With r2SCAN + spin-orbit coupling, we obtain for CsRb2BP2 [C2/c] a valence spin splitting of 0.00 meV, a valence spin splitting coefficient α of 0.00 eV Å, a conduction spin splitting of 0.00 meV and a conduction spin splitting coefficient α of 0.00 eV Å.

Calculations on KCuThSe<sub>3</sub> [Cmcm] with r2SCAN + spin-orbit coupling yield a valence spin splitting of 0.00 meV, a valence spin splitting coefficient α of 0.00 eV Å, a conduction spin splitting of 0.00 meV and a conduction spin splitting coefficient α of 0.00 eV Å.

Calculations on PtIrI6Br [P312] with r2SCAN + spin-orbit coupling yield a valence spin splitting of 0.00 meV, a valence spin splitting coefficient α of 0.08 eV Å and a conduction spin splitting of 59 meV.

Calculations on Li2SnF6 [P42/mnm] with r2SCAN + spin-orbit coupling yield a valence spin splitting of 0.00 meV, a valence spin splitting coefficient α of 0.00 eV Å, a conduction spin splitting of 0.00 meV and a conduction spin splitting coefficient α of 0.00 eV Å.